formula & space group & functional & remark & result \\
\hline
Co1 F6 Mn1 Zn1 & #163 & r2SCAN+U & - & other spins edge below the valence band top 1.37 eV; other spins edge above the conduction band bottom 0.32 eV \\
MgCl2·10H2O & #12 & r2SCAN+rVV10 & - & electrons per atom (filled shells, O 2p) 5.0; band centre from the valence band top (filled shells, O 2p) -3.60 eV; electrons per atom (filled shells, H 1s) 0.4; band centre from the valence band top (filled shells, H 1s) -6.46 eV; electrons per atom (filled shells, Cl 3p) 5.6; band centre from the valence band top (filled shells, Cl 3p) -0.40 eV \\
Pb3O(BO3)F & Pbcm & r2SCAN+rVV10 & - & electron mass (along b) 0.46 m_e; electron mass (along c) 0.80 m_e; electron mass (along a) 1.6 m_e \\
LaCuSi & P4/nmm & r2SCAN meta-GGA & - & formation energy -0.60 eV/atom \\
F6 Ti1 Tl3 & #71 & r2SCAN+U & - & electron mass (along c) 0.60 m_e; electron mass (along a) 0.62 m_e; electron mass (along b) 0.98 m_e \\
ScMoB3 & Cmcm & r2SCAN meta-GGA & - & permittivity at 633 nm (ε1) 0.82; permittivity at 633 nm (ε2) 21 \\
LaY2PuS4 & P2/m & r2SCAN meta-GGA & - & plasma frequency 2.88 eV; rms Fermi velocity 3.60 ×10⁵ m/s; resistivity times mean free path 23.9 ×10⁻¹⁶ Ω m²; lowest plasma frequency 2.61 eV; highest plasma frequency 3.10 eV; resistivity times mean free path along best axis 21.0 ×10⁻¹⁶ Ω m² \\
Cu5 La4 Pt2 & #10 & r2SCAN meta-GGA & - & electrons per atom (filled shells, La 5d) 2.3; band centre from the Fermi level (filled shells, La 5d) -2.51 eV; electrons per atom (filled shells, La 4f) 0.2; band centre from the Fermi level (filled shells, La 4f) -2.26 eV; electrons per atom (filled shells, Pt 5d) 9.0; band centre from the Fermi level (filled shells, Pt 5d) -3.63 eV \\
Ga1 Mn2 Sc6 & #71 & r2SCAN meta-GGA & - & mean Bader charge (Sc) 1.12 e; mean Bader charge (Mn) -2.14 e; mean Bader charge (Ga) -2.44 e \\
RbPrHP3O10 & P-1 & HSE06 hybrid DFT & 4f levels left out & calculated band gap 7.35 eV \\
Li2HfSe2S & Immm & r2SCAN meta-GGA & - & nearest neighbours (Li–S) 2.56 Å; nearest neighbours (Hf–S) 2.58 Å; nearest neighbours (Li–Se) 2.59 Å \\
I4 K1 Rb1 Tl2 & #10 & r2SCAN+rVV10 & - & electron density of states mass 0.49 m_e; effective density of conduction states at 300 K 8.7e+18 per cm³; distance to the next conduction band 0.54 eV; hole mass 2.2 m_e; hole density of states mass 2.4 m_e; effective density of valence states at 300 K 9.2e+19 per cm³ \\